formula & symmetry & case & functional & Ru–Ru distance for the most elongated neighbor pair under 10% compressive strain [Å] & Ru–Ru distance for the most elongated neighbor pair under 12% compressive strain [Å] \\
\hline
hexagonal Ru & P6$_{3}$/mmc & under uniaxial compression along [2$\bar{1}$$\bar{1}$0], all other stress components relaxed & DFT-r2SCAN & 2.644 & 2.655 \\